DFT-PBEsol run on InGa2PBi2 in I-4m2, tetragonal finished: K0 = 48 GPa
PET-OMat-S (machine-learned potential) run on BiAlNaH in P6_3mc, hexagonal finished: K0 = 20 GPa
DFT-PBEsol run on Ga3IrLa in I4mm, tetragonal finished: K0 = 100 GPa
DFT-HSE06 run on NbHf in P2_1/m, monoclinic finished: K0 = 129 GPa
DFT-r2SCAN run on PdTi5 in P4/mmm, tetragonal finished: K0 = 127 GPa
DFT-PBEsol run on AlBa2Te4 in P2_1/m, monoclinic finished: K0 = 28 GPa
DFT-PBEsol run on ordered CaTe0.2Se0.8 in Immm, orthorhombic finished: K0 = 49 GPa
rigid-ion Morse (force field) run on ordered Mg1.5Zn0.5GeO4 in P-3m1, trigonal finished: K0 = 107 GPa
PET-OMat-S (machine-learned potential) run on Y2CaGeO6 in R-3, rhombohedral finished: K0 = 112 GPa
SevenNet-0 (machine-learned potential) run on In2CaO4 in Fd-3m, cubic finished: K0 = 120 GPa
DFT-PBEsol run on GaZnMgAgS4 in I-4, tetragonal finished: K0 = 70 GPa
DFT-PBEsol run on LiCa2AgCl6 in R3 finished: K0 = 34 GPa
DFT-r2SCAN run on Sn2ZrO6 in P-31m, trigonal finished: K0 = 202 GPa
PET-OMat-S (machine-learned potential) run on ordered BaZn2Al0.5Ga0.5Sn in Amm2, orthorhombic finished: K0 = 44 GPa
rVV10 run on SnTiTa2S8 in P-1, triclinic finished: K0 = 37 GPa
DFT-HSE06 run on IrCoLaGe2 in I-4m2, tetragonal finished: K0 = 135 GPa
DFT-PBEsol run on ZnBeTe2 in P3m1, trigonal finished: K0 = 55 GPa
PET-MAD-S 1.6 (machine-learned potential) run on ordered Ba0.5Sr0.5Cl2 in P4/nmm, tetragonal, (2+2) SL finished: K0 = 35 GPa
B3LYP run on SrB2O4 in Cccm, orthorhombic finished: K0 = 97 GPa
PET-OMat-S (machine-learned potential) run on HgLiN in R3m, rhombohedral finished: K0 = 35 GPa
MACE-MPA-0 (machine-learned potential) run on Cu2Co3Ge in Cmmm, orthorhombic finished: K0 = 175 GPa
DFT-HSE06 run on MgBeGeSiAs4 in I-4 finished: K0 = 71 GPa
PET-OMAD-S (machine-learned potential) run on Zn2Ag3Ca in Cmmm, orthorhombic finished: K0 = 78 GPa
DFT-PBEsol run on Ta2Hf2C3 in I4/mmm, tetragonal finished: K0 = 252 GPa